Calculated properties

the reaction CH3C(C)C(C)CH3* + O* → CH3C(C)C(C)CH2* + OH* on Ru(0001) / optB88-vdW//rev-vdW-DF2 (remark: not checked against measurements) / reaction energy with each species adsorbed separately: 0.71 eV
CF2 adsorbed on OH-terminated amorphous HfO2 (6.7 OH nm⁻²), coverage 0.84 per nm², reacted: CHF2 (with H from the surface, on Hf and O) / RPBE-D3//r²SCAN+rVV10 (remark: not checked against measurements; one small patch, and a learned potential made the glass; other products may be lower) / E_ads for reactive adsorption from the gas phase (negative if exothermic): -2.57 eV
aqueous C10H18N2O8²⁺, singlet, protonated at amine N ×2 and carboxyl O ×4; ligand, in any protonation state: ethylenediaminetetraacetate / ωB97M-V/SMD//B3LYP-D4 with no outer waters / highest occupied molecular orbital (HOMO) energy: -11.295 eV / LUMO energy level (E_LUMO, potentially a diffuse state): 0.673 eV / solvation energy from a continuum solvent model: -843.2 kJ mol⁻¹ / dipole moment about the center of mass: 4.21 D
stack of α-In2Se3-type Ga2Se3 (fourfold side up), α-In2Se3-type Ga2Se3 (fourfold side down) and α-In2Se3-type Ga2Se3 (fourfold side up) (bottom to top) in AcBbA BcCaB CbAaC stacking, stacking sequence read from the bottom up, capital letters denote anions / optB86b-vdW (remark: not checked against measurements) / interlayer gap d between layers 1 and 2 from the bottom, measured between facing atomic planes: 3.210 Å / interlayer gap d between layers 2 and 3 from the bottom, measured between facing atomic planes: 3.093 Å
B20 CoSi (P213), r2SCAN structure / HSE06 + Boltzmann transport with a constant mean free path (remark: the same calculation in r2SCAN missed its lab check; its Fermi surface is small, so slight doping could change this greatly; may not be converged) / nH(295 K) from the magnitude of the mean Hall coefficient: 0.0328 ×10²² cm⁻³ / Hall mobility per nm of mean free path at 295 K: 5.90 cm² V⁻¹ s⁻¹
clean 2×1 reconstruction of Si(001), using a four-dimer slab cell, neutral Ga atom on Si's site, surface supercell of 1.18 nm² / rev-vdW-DF2//r²SCAN+rVV10 (remark: r2SCAN+rVV10 missed its lab check; may include the trapping of the dopant's carrier) / E_seg(9→1), top layer, negative = favourable: -0.92 eV / segregation energy from the ninth to the second atomic layer, negative if favourable: -0.35 eV / E(layer 3, between dimer rows) − E(layer 9): -0.21 eV / ΔE(9→3) under a dimer row, negative when favorable: -0.38 eV / ΔE(9→4) between dimer rows, negative when favorable: -0.03 eV / energy change on moving the atom from the ninth to the fourth layer, beneath a dimer row: -0.09 eV
CH2 adsorbed on TiN(111), with a full layer of NH in the places of the next N, coverage 1.08 per nm², intact / rev-vdW-DF2 (remark: an idealized termination; at best metastable, as a reacted form is lower in r2SCAN+rVV10) / closest bonding distance of adsorbate C to surface Ti: 2.16 Å
a-InGaZnO4, O atom (bonded to 1 In, 1 Ga and 2 Zn at 1.85 to 2.22 Å), non-defective cell, melt-quench realization 5 / HSE06 on r²SCAN geometries (remark: such values missed their lab check; a learned potential made the glass) / oxygen-17 quadrupolar coupling C_Q: 2.88 MHz
hydrogen-occupied oxygen vacancy (one H) in a-In-Ga-Zn-O, metal atomic ratio In:Ga:Zn = 1:3:6, avg. over sites / HISS (remark: a learned potential made the glass; not checked against measurements; leaves out levels buried in the valence band, so may be too shallow; some of its traps are shallow in r2SCAN, and may ionise in a larger cell) / filled KS defect level referenced to the conduction-band minimum, charge -1: -1.66 eV
clean Mo(110) surface, reaction GaMe3 → C3H8Ga* + H* (by C-H scission; GaMe3 = trimethylgallium) at a full inhibitor layer of butanethiol (bound by BuSH → C4H9S* + ½ H2; 5.9 per nm²), less one molecule per cell,, supercell area of 1.54 nm² / r²SCAN+rVV10 (remark: not checked against measurements; the top may be a constrained point on the way into the layer) / TS energy relative to separated reactants: 0.58 eV / ΔE‡ shift of the TS level by the inhibitor (inhibited − uninhibited, best site on each): 2.08 eV
aluminum impurity at the CSL Σ9 (114)[1-10] symmetric tilt boundary in fcc copper, one solute per 1.08 nm² of boundary area / r2SCAN meta-GGA (remark: only its sign was checked against measurements) / Rice-Wang embrittlement energy per solute atom, signed negative for embrittlers and positive for cohesion enhancers, solute at its lowest-energy site on either fracture surface: -0.08 eV / segregation-induced change in ideal work of fracture per unit area, solute at its most stable site on either fracture surface: -0.01 J/m²
Cl substituting for Al at the Σ5 (310)[001] symmetric tilt grain boundary in L12 Al3Sc, 0.95 solute atoms per nm² / RPBE (remark: not checked against measurements) / E_seg at the most stable site vs. the same site type in bulk Al3Sc (negative if bound): -1.76 eV
gas-phase dissociative electron attachment e⁻ + nBuSH → CH3CH2CH2CH2S + H⁻, parent molecule: 1-butanethiol / CCSD(T)//ωB97X-D3(BJ) (remark: not checked against measurements) / thermochemical threshold at 0 K: 2.95 eV
dissociative attachment process e + SnF2I → F + SnFI⁻ in the gas phase / ωB97M-V//ωB97X-D3(BJ) (remark: not checked against measurements) / thermochemical threshold at 0 K: 1.41 eV
the reaction Al(C2H5)3* + RuCl2(CO)3* → Al(C2H5)3Cl* + RuCl(CO)3* on Al-terminated RuAl(100) / harmonic transition-state theory on optB88-vdW//rev-vdW-DF2 (remark: the same calculation in rev-vdW-DF2 missed its lab check on barriers; a pose with a barely broken bond is lower; only an estimate, as no saddle converged) / log10(k_rev/s⁻¹) at 300 °C, per site at unit coverages: 5.6
the gas-phase reaction CHCCHO → CHCCO + H / a collision-limit estimate on ωB97M(2)//PBE0-D3(BJ) with Lindemann falloff (remark: not checked against measurements) / log10 of the upper limit to the rate constant in s⁻¹ at 300 °C in 100 Pa of N2: -18.3